Simulation summary

r2SCAN run on CsSeO4(001) surface (space group I41/amd, tetragonal), film 7.3 angstroms in thickness finished: surface energy = 0.1 J/m²
PBE run on Sc2PtZn(110) surface (space group Fm-3m, cubic), film 9.3 angstroms in thickness (remark: doubtful: it includes the strain energy of another functional's geometry) finished: surface energy = 1.2 J/m²
PBEsol run on Ba2TiNbS6(10-10) surface (space group P-3m1, trigonal), film 5.8 angstroms in thickness finished: surface energy = 0.3 J/m²
PBEsol run on zincblende BP(110) surface, film 16.0 angstroms in thickness finished: surface energy = 2.2 J/m²
PW91 run on alpha-Fe(111) surface, film 4.9 angstroms in thickness (remark: doubtful: it includes the strain energy of another functional's geometry) finished: surface energy = 2.9 J/m² [measured: Fe (δ, Im-3m): mean surface energy = 1.91 J/m² (at melting point, in argon, zero creep)]
PET-OMat-S (machine-learned potential) run on ZrPtSi2(100) surface (space group Pmn21, orthorhombic), film 12.3 angstroms in thickness finished: surface energy = 1.2 J/m²
PBEsol run on FeNiB2(010) surface (space group Pmn21, orthorhombic), film 15.3 angstroms in thickness (remark: doubtful) finished: surface energy = 2.8 J/m²
MACE-MPA-0 (machine-learned potential) run on CsFe2As2(101) surface (space group I4/mmm, tetragonal), film 10.8 angstroms in thickness finished: surface energy = 0.6 J/m²